Simulation summary

Within r2SCAN, SrIrGa4 (Pmma) is found to have an unscreened Drude plasma energy of 3.83 eV, a lowest unscreened intraband plasma energy over electric-field directions of 3.16 eV, a lowest bulk plasmon energy of 14.04 eV, a percentage of solar radiation absorbed by an opaque slab of 46 %, a visible transmittance T_vis at a film thickness of 10 nm of 16 % and a spectral width of the hyperbolic regime of 0.00 eV.
Within r2SCAN, ZrTi3In2N2 (P3m1) is found to have an occupation n_5p per In atom of 2.3, a normalized first moment of the occupied In 5p projected density of states about EF of -3.14 eV, an occupation n_2p per N atom of 4.1 and a normalized first moment of the occupied N 2p projected density of states about EF of -5.57 eV.
K2Au3 (Immm) was studied in r2SCAN, where its electronic density of states N(EF) with SO coupling equals 0.21 per eV per atom.
UIBr2 (Cmcm) was studied in r2SCAN+rVV10, where its occupation n_6d per U atom equals 1.8, its occupation n_5f per U atom equals 3.2, its DOS-weighted average of E − E_VBM over occupied U 5f states equals -0.39 eV, its occupation n_5p per I atom equals 5.2, its DOS-weighted average of E − E_VBM over occupied I 5p states equals -3.10 eV and its occupation n_4p per Br atom equals 5.3.
FeMo3S4 (P-1) was studied in r2SCAN, where its effective electron mass at 30° to the b* axis equals 2.4 m0, its effective electron mass at 51° to the a direction equals 11 m0 and its effective mass mn* for electrons 39° away from the c axis equals 13 m0.
TiV5Fe6 (Cmmm) was studied in r2SCAN, where its resistivity–mean free path product along the worst axis equals 9.68 ×10⁻¹⁶ Ω m² and its transport spin polarisation equals 48 %.
Ba2YbReO6 (Fm-3m) was studied in r2SCAN, where its modulus of the oxygen nuclear quadrupole coupling e²Qq/h equals 2.00 MHz and its highest NQR transition frequency for O equals 0.601 MHz.
Within r2SCAN, TiTa2Ir (Ama2) is found to have a Vzz(Ti) of 2.02 ×10²¹ V/m², a (Vxx − Vyy)/Vzz at the Ti site of 0.40, a modulus of the titanium nuclear quadrupole coupling e²Qq/h of 12.1 MHz and a highest NQR transition frequency for Ti of 2.54 MHz.
Within r2SCAN, Ti2Mo2C3 (C2/m) is found to have an imaginary part of the interband dielectric function at 0.5 eV of 38, an imaginary part of the interband dielectric function at 0.75 eV of 27, an imaginary part of the interband dielectric function at 1 eV of 26, an imaginary part of the interband dielectric function at 1.25 eV of 28, an imaginary part of the interband dielectric function at 1.5 eV of 29 and an imaginary part of the interband dielectric function at 2 eV of 23.
BaAgB9O15 (R3c) was studied in r2SCAN, where its bulk/shear modulus ratio equals 3.21, its speed of sound (longitudinal) equals 5.29 km s⁻¹, its vt equals 2.48 km s⁻¹, its mean sound velocity vm equals 2.79 km s⁻¹, its θD equals 361 K and its minimal lattice thermal conductivity (k_min) equals 1.1 W/(m K).
Sc6PdSb2 (P-62m) was studied in r2SCAN, where its saturation magnetization equals 0.26 T and its spin polarization of the density of states at the Fermi level equals 30 %.
Within r2SCAN, MgPd3Ag (C2/c) is found to have an average Mg Bader charge of 1.60 e, an average Pd Bader charge of -0.49 e and an average Ag Bader charge of -0.13 e.
Ti8WBi2 (C2/m) was studied in r2SCAN (remark: With all its spins parallel, the crystal lies 16 meV per spin above this order in r2SCAN, which is far less than in the model. So its spins don't follow the model, and none of these values can be relied on), where its TCW equals -118 K.
WMo3Te2Se4S2 (P3m1) was studied in r2SCAN+rVV10, where its imaginary part of the interband dielectric function at 0.5 eV equals 0.02, its imaginary part of the interband dielectric function at 0.75 eV equals 0.08, its imaginary part of the interband dielectric function at 1 eV equals 0.43, its imaginary part of the interband dielectric function at 1.25 eV equals 2.0, its imaginary part of the interband dielectric function at 1.5 eV equals 4.3 and its imaginary part of the interband dielectric function at 2 eV equals 9.3.
Within r2SCAN, LaIr2Al3 (Cmcm) is found to have a V/N of 18 Å³ per atom.
Within r2SCAN shifted to the HSE06 gap, Fr2Np2O7 (C2/m) is found to have a refractive index n (λ → ∞) of 1.92, an ion-clamped dielectric constant of 3.69, a RI at 589 nm of 1.97, a static electronic birefringence of 0.128, a birefringence (λ = 589 nm) of 0.149 and a νd of 24.